Calculated properties

Compound & System & Functional & Remark & Result \\
\hline
(101) face of α-cristobalite SiO$_{2}$ carrying 4.9 Si-CH$_{3}$ per nm² & etch step (*O)3Si(CH3) + HF(g) + NH3(g) → (*O)3SiF + CH4(g) + NH3(g) (HF replacing CH3, with NH3 as the proton's relay), 1.63 nm² cell & transition-state theory on HSE06-D3(BJ)//r²SCAN+rVV10 with a ωB97M-V cluster correction & r2SCAN+rVV10 missed its lab check on barriers & log10(k/s⁻¹) for barrier crossing from the adsorbed state at 25 °C -15.3; log10(k/s⁻¹) for barrier crossing from the adsorbed state at 250 °C -3.6; log10(k/s⁻¹) for barrier crossing from the adsorbed state at 600 °C 2.6 \\
β-Si$_{3}$N$_{4}$(0001) slab with 6.0 NH$_{2}$ and 6.0 NH surface sites per nm² & reaction N-H* + SiMe(OMe)3 → N-SiMe(OMe)2* + MeOH (first ligand exchange), 1.50 nm² cell & transition-state theory on rev-vdW-DF2//r²SCAN+rVV10 & r2SCAN+rVV10 missed its lab check on barriers; a higher saddle may lie on the way & log10(k/s⁻¹) from the adsorbed state at 100 °C -1.3; log10(k/s⁻¹) from the adsorbed state at 200 °C 1.4; log10(k/s⁻¹) from the adsorbed state at 300 °C 3.1; log10(k/s⁻¹) from the adsorbed state at 400 °C 4.4 \\
hydroxylated α-Al$_{2}$O$_{3}$(0001) with 15.3 bridging OH/nm² & reaction O-H* + (O)2AlEt* → (O)3Al* + C2H6 (later ligand exchange; following O-H* + AlEt3 → O-AlEt2* + C2H6 and then O-H* + O-AlEt2* → (O)2AlEt* + C2H6; the grafted Al is bonded to two O and one OH of the surface), 1.37 nm² cell & transition-state theory on HSE06-D3(BJ)//r²SCAN+rVV10 & r2SCAN+rVV10 missed its lab check on barriers & decadic logarithm of the kinetic constant for passing over the barrier, k in s⁻¹, at 100 °C -0.6; decadic logarithm of the kinetic constant for passing over the barrier, k in s⁻¹, at 200 °C 2.3; decadic logarithm of the kinetic constant for passing over the barrier, k in s⁻¹, at 300 °C 4.1; decadic logarithm of the kinetic constant for passing over the barrier, k in s⁻¹, at 400 °C 5.4 \\
Si(110):H with one H bonded to each outermost Si & reaction Si-H* + SiH3(NiPr2) → Si-SiH3* + HNiPr2 (ligand exchange on a hydrogen-ended surface), 1.25 nm² cell & transition-state theory on ωB97M-V//r²SCAN+rVV10 & not checked against measurements & log10(k/s⁻¹) from the adsorbed state at 100 °C -6.1; log10(k/s⁻¹) from the adsorbed state at 200 °C -2.3; log10(k/s⁻¹) from the adsorbed state at 300 °C 0.2; log10(k/s⁻¹) from the adsorbed state at 400 °C 2.0 \\
Ge(111) with a monolayer of H (one on each outermost Ge atom) & etch step (*Ge)GeHCl2 + HF(g) + H2O(g) → *GeH + GeHCl2F(g) + H2O(g) (HF breaking the last Ge-Ge back bond, with H2O as the proton's relay), 1.25 nm² cell & transition-state theory on HSE06-D3(BJ)//r²SCAN+rVV10 & r2SCAN+rVV10 missed its lab check on barriers; a lower path may exist & log10(k/s⁻¹) for barrier crossing from the adsorbed state at 25 °C -25.4; log10(k/s⁻¹) for barrier crossing from the adsorbed state at 250 °C -9.7; log10(k/s⁻¹) for barrier crossing from the adsorbed state at 600 °C -1.5 \\
hydroxylated wurtzite ZnO(10-10), with 3.0 terminal OH, 3.0 bridging OH and 3.0 H2O per nm² & reaction O-H* + AlMe3 → O-AlMe2* + CH4 (first ligand exchange), 1.34 nm² cell & transition-state theory on ωB97M-V//r²SCAN+rVV10 & r2SCAN+rVV10 missed its lab check on barriers & log10(k/s⁻¹) from the adsorbed state at 100 °C 5.1; log10(k/s⁻¹) from the adsorbed state at 200 °C 6.8; log10(k/s⁻¹) from the adsorbed state at 300 °C 7.9; log10(k/s⁻¹) from the adsorbed state at 400 °C 8.7 \\
otherwise clean Si$_{0.5}$Ge$_{0.5}$(001)-(2×1) strained to the Si lattice constant (−2.0%) & reaction SiHCl* → SiH* + Cl* (decomposition of an adsorbed fragment; the group's Cl moves to a surface Si atom that is two bonds from its site) bridging the two atoms of one dimer (Si and Si), 2.36 nm² cell & transition-state theory on HSE06-D3(BJ)//r²SCAN+rVV10 & r2SCAN+rVV10 missed its lab check on barriers; may be too high, as neighbouring dimers tilt alike at a saddle; one random arrangement of the alloy & decadic logarithm of the kinetic constant for passing over the barrier, k in s⁻¹, at 400 °C 7.0; decadic logarithm of the kinetic constant for passing over the barrier, k in s⁻¹, at 600 °C 8.3; decadic logarithm of the kinetic constant for passing over the barrier, k in s⁻¹, at 800 °C 9.1; decadic logarithm of the kinetic constant for passing over the barrier, k in s⁻¹, at 1000 °C 9.7 \\
bare monoclinic HfO2(-111) & ligand transfer O* + TaF5 → O-TaF4* + F*, which hands F to a top Hf atom (originally bonded to 6 O), 1.31 nm² cell & transition-state theory on RPBE//r²SCAN+rVV10 & not checked against measurements; a higher saddle may lie on the way & log10(k/s⁻¹) from the adsorbed state at 150 °C -1.0; log10(k/s⁻¹) from the adsorbed state at 250 °C 1.4; log10(k/s⁻¹) from the adsorbed state at 350 °C 3.1 \\